Simulation summary

| compound | space group | method | V/N [Å^3/atom] |
|---|---|---|---|
| O$_6$Ti$_2$Zr | No. 8 | r²SCAN | 12 |
| AsSc$_3$Te$_3$ | No. 176 | r2SCAN+rVV10 | 30 |
| O$_7$P$_2$Te | No. 2 | r²SCAN | 14 |
| M-fergusonite praseodymium niobate | - | r²SCAN | 14 |
| Ag$_2$S$_2$Sr | No. 164 | r²SCAN | 22 |
| RhTeY | No. 216 | r²SCAN | 23 |
| AgAl(SO4)2 | C2/m | r²SCAN | 12 |
| MnO$_4$Ti | No. 14 | r2SCAN+U | 10 |